Simulation summary

Sc2Ru3Al in Cmmm by DFT (r2SCAN) → shear modulus 68.0 GPa, tensile modulus 180 GPa, Poisson coefficient 0.32, density ρ 7.61 g/cm³, hydrostatic bulk modulus 169 GPa, universal anisotropic index 0.06
Mg3TeO6 in No. 148 by r2SCAN shifted to the HSE06 gap → ordinary index no at 589 nm (E ⊥ c) 1.77, index of refraction along c at a wavelength of 589 nm 1.76